Ir2MnGa (P4/mmm) by r²SCAN => mass density 15.24 g/cc, energy relative to the most stable decomposition products 22 meV per atom, cohesive energy Ec 5.56 eV atom⁻¹, Fermi-level density of states 0.38 per eV per atom
Hf2SeBr2 (P63/mmc) by r²SCAN+D4 => mass density 8.77 g/cc, energy relative to the most stable decomposition products 23 meV per atom, Fermi-level density of states 0.03 per eV per atom
BaB2C4 (P-6) by r²SCAN => mass density 3.69 g/cc, cohesive energy Ec 6.66 eV atom⁻¹
NiTh3N2 (Cmcm), (1 1 1) face, spin-restricted by r²SCAN => work function 2.6 eV
VNiC (P4/nmm) by r²SCAN => E_f -0.3 eV atom⁻¹
NaTlRhMo2O3(PO4)3 (P-1) by r²SCAN+U => mass density 4.70 g/cc, energy relative to the most stable decomposition products 43 meV per atom
V3As2Se3 (Cm) by r²SCAN+rVV10 => mass density 6.04 g/cc, energy relative to the most stable decomposition products 119 meV per atom, cohesive energy Ec 4.33 eV atom⁻¹, Fermi-level density of states 0.34 per eV per atom
SrMo2O5 (P-1) by r²SCAN => V/N 14 Å³/atom
Ni2HfO5 (Pbam) by r²SCAN+U => lowest energy among non-FM spin configurations, referenced to FM -2 meV per magnetic atom
LuScVFe3 (P63mc), (0001) face by r²SCAN => surface energy γ 2.0 J m⁻²
AlV2B2O8 (P21/c) by HSE => E_f -2.7 eV atom⁻¹
YZn4Ge2 (P4/nbm) by r²SCAN => E_f -0.2 eV atom⁻¹